1. amorphous In-Ga-Zn oxide (In:Ga:Zn = 1:1:4), O atom (bonded to 1 In and 3 Zn; 3.26 Å from the defect) at an O vacancy (charge 0; the missing O was bonded to 1 In, 1 Ga and 1 Zn; nearest metals Ga at 1.4 Å, In at 1.8 Å, Zn at 2.5 Å, In at 3.5 Å and In at 3.5 Å): LAK on r2SCAN geometries (remark: such values missed their lab check; a learned potential made the glass; the sign means little, as η is near 1) nuclear quadrupole coupling constant C_Q of ¹⁷O -1.45 MHz
2. an isolated pair of neutral F and La atoms, lowest electronic state found, head-on collision, by centre-of-mass energy: scalar-relativistic ωB97M-V (remark: not checked against measurements) internuclear separation at closest approach for E = 1000 eV 0.4915 Å
3. atomic Si adsorbate/Ru(10-11) system: rev-vdW-DF2 (remark: this method missed its lab check) reaction energy of formation from gaseous SiH4 and gaseous H2 -2.08 eV
4. a-SiO2 (4.1 OH/nm²), C atom (in a molecule with no bond to the surface; bonded to 3 H and C; one of 2 alike) of intact adsorbed iPrOH, coverage 0.69 per nm²: r2SCAN ΔSCF on r2SCAN+rVV10 geometries (remark: its lab check passed, but had no case like this; one small patch, and a learned potential made the glass; the surface is metastable, as it has a lower form) C 1s XPS binding energy referred to the vacuum level of the surface before adsorption and calibrated to a single measured peak 290.12 eV
5. the aqueous cleavage of the Ge-Si bond of GeHF2-SiH3 (a cluster model of SiGe) by OH⁻, 3 further explicit waters, etchant at 1 mol/L, associative path: r2SCAN-D4/SMD//B3LYP-D4 (remark: this method missed its lab check; the change with temperature is unreliable; rough, as its top isn't a saddle; ωB97M-V's barriers for Ge and SiGe are far above those from measured etch rates) log10 k (Eyring, per bond, k in s⁻¹, 80 °C, 1 M etchant) -6.2
6. the reaction Al(CH3)F* → AlF* + CH3* on Mo(321): optB88-vdW//rev-vdW-DF2 (remark: this method puts whole depositions too far uphill) energy of reaction with all species adsorbed separately -0.58 eV
7. tetragonal ZrO2, substitutional palladium on the zirconium site: HSE06 closest palladium–oxygen distance, charge state -2 1.94 Å, off-centre displacement of the Pd atom at charge -2 1.07 Å, closest palladium–oxygen distance, charge state -3 2.08 Å, off-centre displacement of the Pd atom at charge -3 0.95 Å, closest palladium–oxygen distance, charge state -4 2.01 Å, off-centre displacement of the Pd atom at charge -4 1.14 Å
8. bare Cu2O(111), ordered monolayer of the thiol C4H10S (R-SH → RS* + H*, R = butyl, H* on a surface anion): rev-vdW-DF2 (remark: not checked against measurements; a non-stoichiometric surface may be more stable; a small difference, which magnifies errors; at one density or more, the molecules pull a cation off the surface, and may etch it; at one density or more, includes a rearrangement of the surface) energy change per molecule added on taking the packing density from 3.23 to 4.84 per nm² (negative if energy is released) -1.8 eV
9. Si(111), with one H on each top Si atom, etch step (*Si)GeHCl2 + HF(g) + H2O(g) → *SiH + GeHCl2F(g) + H2O(g) (HF breaking the last Ge-Si back bond, with H2O as the proton's relay), 1.15 nm² cell: HSE06-D3(BJ)//r2SCAN+rVV10 (remark: r2SCAN+rVV10 missed its lab check on barriers) E_act (adsorbed reactants → TS) 2.25 eV, barrier height relative to the separated reactants 1.45 eV, transition-state energy relative to the adsorbed products 1.67 eV
10. O vacancy decorated with 2 H atoms near the amorphous Al2O3/amorphous InGaZn4O7 interface, 0.4 Å into the amorphous Al2O3 from interface 2: TASK (remark: one site in one model; the passivant doesn't stay bonded at the defect; a nearby site is lower; a lower state of another sort isn't counted; includes a wider rearrangement of the stack; an unsure charge correction; the same calculation in HSE06 missed its lab check) Fermi level above the amorphous InGaZn4O7 VBM at which charge states +4 and +2 have equal formation energy 1.19 eV
11. anatase TiO2 supercell of 16 formula units with 1 Ti replaced by Ba and 1 O vacancy, lowest arrangement found, stress-free, space group P1, the ideal anatase cell's axes a ≤ b: PBEsol on r2SCAN+rVV10 geometries (remark: not checked against measurements; the anatase cell is partly reconstructed) ⟨Z*aa⟩ of Ti 6.31 e, average Born dynamical charge of Ti along b 5.97 e, average c-axis Born charge of titanium 5.46 e, ⟨Z*aa⟩ of Ba 3.25 e, average Born dynamical charge of Ba along b 2.86 e, average c-axis Born charge of barium 2.92 e
12. (22-47) twin boundary in TaN with the WC structure: r2SCAN (remark: a lower structure may exist) largest interstitial void radius, measured to the nearest nucleus 2.30 Å
13. the gas-phase silylation IrCp(CO)2 + SiH4 → Ir(SiH3)(CO)2 + CpH: ωB97M-V//ωB97X-D3(BJ) (remark: not checked against measurements; a lower saddle may exist) relative enthalpy ΔH of the singlet TS in step 2 of 2 at 298 K (separated reactants as zero) 119.9 kJ mol⁻¹
14. anatase (TiO2), substitutional cerium on the titanium site: DD-RSH-CAM (remark: the carriers may be the host's own; a charge may not be stable; a further charge may be stable; not checked against measurements) highest stable defect charge state 4 e
15. gaseous GeI2, name: diiodogermylene: ωB97M-V without VV10//ωB97X-D3(BJ) dipole moment 1.63 D
16. amorphous In-Ga-Zn-O (In:Ga:Zn = 3:1:1), O atom (neighbours Zn at 1.95 Å (which has 4 O), Zn at 1.98 Å (3 O), Zn at 2.03 Å (4 O), Zn at 2.11 Å (4 O); 2.7 Å from the defect) at an O vacancy holding two H (charge +1; as two H on metals; the missing O was bonded to 1 In and 3 Zn; nearest metals Zn at 2.0 Å, Zn at 2.1 Å, In at 2.2 Å, Zn at 2.8 Å and Zn at 3.3 Å): HSE06 on r2SCAN geometries (remark: a learned potential made the glass; the structure isn't a minimum in HSE06; this form is never the stable one in HSE06) A_iso(¹⁷O) -10.6 MHz, ¹⁷O hyperfine principal value (smallest in magnitude) 4.2 MHz, intermediate-magnitude principal value of the ¹⁷O hyperfine tensor 4.3 MHz, principal value of A(¹⁷O) with the largest magnitude -40.3 MHz
17. the gas-phase reaction IrCp(C4H6) → IrCp + butadiene, C4H6: butadiene: a collision-limit estimate on ωB97M-V//PBE0-D3(BJ) (remark: not checked against measurements) log₁₀ of the upper-bound high-pressure-limit rate coefficient in s⁻¹ at 200 °C -28.9, log₁₀ of the upper-bound high-pressure-limit rate coefficient in s⁻¹ at 300 °C -20.2, log₁₀ of the upper-bound high-pressure-limit rate coefficient in s⁻¹ at 400 °C -14.2
18. Si-terminated fluorite CoSi2(111) under a graphene monolayer, cut with its top layer 0.77 Å above the next (Co) layer, 147 Å² surface cell: r2SCAN (remark: not checked against measurements) fraction of reflected electrons with conserved in-plane wavevector 1, share of reflected electrons that change band 0.47
19. 4H-SiC (P63mc), substitutional sulfur on the silicon site, in its lowest form at each charge: HSE06 (remark: not checked against measurements) ΔE^f (q = 0, hydrostatic, ΔV/V0 = -1.5%) 78 meV, ΔE^f (q = 0, hydrostatic, ΔV/V0 = +1.5%) -81 meV, change in defect formation energy at +2% biaxial strain in the (001) plane for charge state 0 -384 meV, change in defect formation energy at -1% strain under uniaxial stress along [100] for charge state 0, most favorable orientation -23 meV, change in defect formation energy at +1% strain under uniaxial stress along [100] for charge state 0, most favorable orientation -126 meV
20. a-In-Ga-Zn-O (In:Ga:Zn = 1:2:1) containing an Cl_i defect, at a site where it rests at charge -1 as a chloride ion, with Cl bonded to Ga at 2.28 Å, In at 2.57 Å, Fermi level at the conduction band minimum, against ½Cl2: HISS (remark: a learned potential made the glass; not checked against measurements; one site in one model; includes a lasting rearrangement of the glass) energy of formation for charge state -1 -2.46 eV
21. EtOH adsorbed on amorphous HfO2 with 6.7 F per nm², coverage 0.84 per nm², intact: RPA@PBEsol//r2SCAN+rVV10 (remark: not checked against measurements; one small patch, and a learned potential made the glass; the surface is metastable, as it has a lower form; a bond of the surface opens) adsorption energy, negative when adsorption is favourable -1.47 eV
22. Ca-Zr co-doped wurtzite AlN with 8.33% Ca and 8.33% Zr on the cation sites, (0001) film at -2% biaxial strain, one quasi-random Al40Ca4Zr4N48 cell: r2SCAN+rVV10 (remark: not checked against measurements) piezoelectrically stiffened longitudinal sound velocity along the c axis 9.91 km s⁻¹
23. β-Si3N4 (P63/m), C on N's site, on the N site with 3 Si neighbours at a mean 1.73 Å, net spin 0 μB at charge +1 and 1 μB at charge 0: HSE06 (remark: one vibration describes it poorly; such barriers missed their lab check, and real ones can be far lower) electron capture barrier Eb (classical, CCD, initial charge state q = +1) 0.53 eV, ΔEb for hole capture, q = 0 (classical, from potential energy curves along the configuration coordinate) 0.01 eV
24. amorphous In-Ga-Zn oxide (In:Ga:Zn = 5:1:6), O atom (neighbours Zn at 1.91 Å (which has 4 O), In at 2.12 Å (6 O), In at 2.22 Å (6 O), In at 2.51 Å (6 O)), defect-free, quenched sample 3, rearranged to a lower form, 1 eV broadening, energy scale calibrated to ZnO's measured peak: r2SCAN with a full core hole (remark: not checked against measurements; a learned potential made the glass) O K-edge XANES peak height (absolute cross section, peak 1 of 4) 0.99 Mb, X-ray absorption cross-section σ at the 2nd of 4 O K-edge peaks 0.82 Mb, O K-edge absorption cross section at the 3rd of 4 peaks 0.75 Mb, peak absorption cross section σ_peak at the oxygen K edge (4th peak out of 4) 0.34 Mb
25. adsorbed CH3C(CH)NCHCHNC(CH)CH3 on Al/Ni-terminated NiAl(110): rev-vdW-DF2 q_ads (Bader) -2.36 e, work function shift on adsorption at 1 adsorbate per 1.64 nm² -0.86 eV, highest harmonic vibrational frequency of the adsorbate 3058 1/cm
26. Ti_Mo in free-standing monolayer 2H-MoSe2: HSE06 (remark: such sites, shapes and spins missed their lab check) Ti Bader charge, charge state -1 1.60 e, N_↑ − N_↓ (q = -2) 0.0 Bohr magnetons, nearest-neighbor distance of the Ti atom (to Se) in the -2 charge state 2.52 Å, Ti Bader charge, charge state -2 1.60 e
27. SiH3–OSiH3 + HF/H3O⁺ reaction in water (Si–O cleavage, cluster model of hydrogen silsesquioxane), 3 further explicit waters, etchant at 1 mol/L, its parts already together, associative path: ωB97M-V/SMD//B3LYP-D4 (remark: this method missed its lab check; no saddle was found, so a constrained structure stands in for it) TS3 free energy vs. free reactants (Si-O bond rupture, 25 °C) 29.0 kJ mol⁻¹
28. tungsten silicide WSi2 (I4/mmm), interstitial nickel (Ni_i) diffusion: PBEsol on r2SCAN geometries (remark: not checked against measurements; may not be converged with the cell's size; a lower path may be missing) E_sol of Ni at the highest saddle point (μ_Ni = E_bulk) 5.65 eV
29. pair of neutral B and Lu atoms in vacuum, lowest electronic state found, relative to the separate atoms: scalar-relativistic CCSD(T) (remark: not checked against measurements) interaction potential at an internuclear distance of 1.8 Å -0.163 eV
30. Ir(111)-(2×2)-O (θ = 1/4, fcc sites), C atom (in C6H15O3Si; bonded to 2 H, O and C; C-O 1.42 Å, C-C 1.51 Å; one of 2 alike) of reacted Si(OEt)4 (split into C6H15O3Si (on Ir and O) and C2H5O (on Ir)), coverage 0.98 per nm²: RPBE ΔSCF on r2SCAN+rVV10 geometries (remark: its lab check passed, but had no case like this; other products may be lower) C 1s core-electron binding energy (CEBE) from EF on a scale anchored to one measured line 285.58 eV
31. hafnium zirconium oxide HfZrO4 (Cmmm), substitutional sodium on the zirconium site: r2SCAN with HSE06 band edges + a polaron self-interaction correction (remark: a charge may not be stable; such peaks were too low in GaN) luminescence band maximum for radiative capture of an electron by the defect with charge -2 2.85 eV
32. gas-phase dissociative electron attachment e⁻ + ScCl2(OiPr) → ScCl(OiPr) + Cl⁻: PBE0-D3(BJ)//ωB97X-D3(BJ) (remark: not checked against measurements) thermodynamic threshold (T = 0 K) 1.68 eV